According to DFT-r2SCAN, Y2MnIr4P3 (space group P-4m2) has an electrons per atom (filled shells, Y 4d) of 2.2, a band centre from the Fermi level (filled shells, Y 4d) of -3.20 eV, an electrons per atom (filled shells, Mn 3d) of 5.7, a band centre from the Fermi level (filled shells, Mn 3d) of -2.82 eV, an electrons per atom (filled shells, Ir 5d) of 7.9 and a band centre from the Fermi level (filled shells, Ir 5d) of -3.81 eV.

According to r2SCAN+rVV10, monoclinic PdPtSe4 (space group P2/m, no. 10) has a colour CIELAB (L*) of 81, a colour CIELAB (a*) of -1, a colour CIELAB (b*) of -2 and a colour CIELAB (C*) of 2.

According to r2SCAN+U, orthorhombic O8PaRuV2 (space group Cmmm, no. 65) has a mean electron mass of 8.10 electron masses.

At the DFT-r2SCAN level, rhombohedral Ba6CaSr8 (space group R-3, no. 148) shows a volume of 60.6 Å³ per atom.

According to r2SCAN+rVV10 shifted to the HSE06 gap, Rb3Ti3P7S25 (space group P63) has a refractive index at long wavelengths of 2.29, an electronic permittivity of 5.24, a refractive index at 589 nm of 2.51, a birefringence at long wavelengths of 0.051, a birefringence at 589 nm of 0.040 and an onset of direct absorption at 1 per μm of 2.35 eV.

At the DFT-r2SCAN level, orthorhombic LaPdRhY (space group Amm2, no. 38) shows a permittivity at 633 nm (ε1) of 2.0 and a permittivity at 633 nm (ε2) of 21.

According to DFT-r2SCAN, Ti3Cu2O (space group P4132) has an electrons per atom (filled shells, Ti 3d) of 2.9, a band centre from the Fermi level (filled shells, Ti 3d) of -1.73 eV, an electrons per atom (filled shells, Cu 3d) of 9.7, a band centre from the Fermi level (filled shells, Cu 3d) of -3.33 eV, an electrons per atom (filled shells, O 2p) of 4.9 and a band centre from the Fermi level (filled shells, O 2p) of -7.37 eV.

At the DFT-r2SCAN level, Sr2CaPt4Ge3 (space group P-4m2) shows an interband ε2 (3 eV) of 9.5 and an interband ε2 (5 eV) of 6.3.

According to DFT-r2SCAN, Ba2Pd2Au15 (space group R-3m) has an energy of formation of -0.33 eV per atom.

According to DFT-r2SCAN, monoclinic B4Ba5F2O12Zn2 (space group C2/c, no. 15) has an elastic constant (C11) of 146 GPa, an elastic constant (C12) of 63.4 GPa, an elastic constant (C13) of 43.1 GPa, an elastic constant (C22) of 90.4 GPa, an elastic constant (C23) of 53.1 GPa and an elastic constant (C33) of 88.9 GPa.

According to r2SCAN+U, cubic Cu3Ni4O12Zn (space group Im-3, no. 204) has a magnetisation of 0.19 T and a spin polarisation at Fermi level of 100 %.

At the DFT-r2SCAN level, SrAu4Si (space group Cmcm) shows a states at the Fermi level of 0.31 per eV per atom.

At the r2SCAN+rVV10 shifted to the HSE06 gap level, C15H14BrCuN3O2 (space group P-1) shows an onset of direct absorption at 1 per μm of 3.93 eV, a calculated onset above band gap of 0.56 eV, an onset of direct absorption at 10 per μm of 5.08 eV, a direct absorption at 589 nm of 0.00 per μm and an efficiency of an ideal solar cell 0.5 μm thick by direct absorption of 0.7 %.

According to DFT-r2SCAN, orthorhombic Ag2Al (space group Pnma, no. 62) has a permittivity at 633 nm (ε1) of -13 and a permittivity at 633 nm (ε2) of 16.

According to r2SCAN+U, monoclinic CrO4Ti (space group P2/c, no. 13) has a Curie temperature of 114 K, a mean field temperature of 149 K, a Curie Weiss temperature of 149 K, a magnon bandwidth of 62 meV, a spin wave stiffness of 115 meV Å² and an exchange stiffness of 1.6 pJ/m.

According to DFT-r2SCAN, Y3FeIn2Al3 (space group P-62m) has an energy of formation of -0.47 eV per atom.

At the r2SCAN+rVV10 level, monoclinic C4H8Cl2CoO2 (space group C2/c, no. 15) shows a hole mass (at 3° from c) of 19 m_e.

At the r2SCAN + SOC level, rhombohedral Cs4F12Ga2KLi (space group R-3m, no. 166) shows a r2SCAN gap with the coupling of 7.35 eV.

According to DFT-r2SCAN, La2Pd4AgSi3 (space group P-4m2) has a mean Bader charge (La) of 1.64 e, a mean Bader charge (Pd) of -0.87 e, a mean Bader charge (Ag) of -0.19 e and a mean Bader charge (Si) of 0.13 e.

According to DFT-r2SCAN, EuAuGe (space group Imm2) has an electrons per atom (filled shells, Ge 4s) of 1.4, a band centre from the Fermi level (filled shells, Ge 4s) of -8.88 eV, an electrons per atom (filled shells, Ge 4p) of 2.9 and a band centre from the Fermi level (filled shells, Ge 4p) of -3.15 eV.

According to DFT-r2SCAN, monoclinic Nb2O12Sr6Zn (space group C2/m, no. 12) has a mean electron mass of 1.10 electron masses.

According to DFT-r2SCAN, ErZn3P3 (space group P63/mmc) (remark: 4f levels left out) has a calculated band gap of 0.49 eV.

At the DFT-r2SCAN level, tetragonal Li2O4SiSr (space group I-42m, no. 121) shows a nearest neighbours (Si–O) of 1.64 Å, a nearest neighbours (Li–O) of 2.02 Å and a nearest neighbours (Sr–O) of 2.50 Å.

According to r2SCAN+rVV10, EuSe (space group Pm-3m) has a reflectance (450 nm) of 29 %, a reflectance (550 nm) of 25 %, a reflectance (633 nm) of 20 % and a reflectance (650 nm) of 20 %.